[PBEsol] Mg-Y-Pd-Sn compound MgYPd₄Sn₂ (R3̄m), (112̄0) surface, slab thickness = 11.5 Å: calculated band gap E_g = 0.00 eV
[PBEsol] Cs₂ZrCl₄Br₂ (C2/m): E_form = -1.99 eV atom⁻¹
[PBEsol] ZrIrCuAl (F-43m), (110) surface, 4.4 Å film: surface formation energy = 1.75 J/m^2
[MACE-MPA-0 (machine-learned potential)] rubidium potassium tantalum oxide Rb₂KTa₃O₉ (P3m1): bulk modulus K = 103 GPa
[HSE06] BaAl₂S₄ (barium aluminum sulfide) (I422): calculated band gap E_g = 4.90 eV; vs experimental value: BaAl2S4 (cubic, Pa-3): band gap 4.1 eV
[PET-OMat-S (machine-learned potential)] Pd-Ag compound Pd₄Ag₅ (C2/m), Cu(Pd) (next to 8 Ag and 4 Pd), 1 out of 16: energy of substitution = 0.13 eV
[r2SCAN] Ti2Au2C (R-3m), (10-11) surface, 10.5 Å film: density of states N(E) averaged over approximately E_F ± 0.2 eV = 0.522 states/eV per atom
[r2SCAN+rVV10] CrTe2I (C2/m), sheet, 1 layer: ionization energy = 5.48 eV
[BLYP] Au-Zn-Cu compound Au₃Zn₇Cu (Cm) (remark: doubtful: it includes the strain energy of another functional's geometry): ΔE_mix vs. C2/m Au₃Cu₈ and C2/m Au₃Zn₈ = -31.39 meV/atom
[revPBE0] Cs2Sb (Pnma), neutral Cs vacancy (11-fold site), 48-atom cell: calculated widest band gap in the vicinity of the Fermi level = 0.683 eV, total spin magnetic moment of the cell = 1 Bohr magnetons
[HSE06] 1T-titanium(IV) selenide, Mn(Ti), 1 out of 9 (remark: doubtful: it includes the strain energy of another functional's geometry): energy of substitution = 2.49 eV
[r2SCAN+rVV10] Co-Pt-Zn compound CoPtZn₂ (P4/mmm): density of states N(E) averaged over approximately E_F ± 0.4 eV = 0.287 states/eV per atom, spin polarization ratio near the Fermi energy = -15.34 %, maximum atom-resolved spin moment = 1.677 Bohr magnetons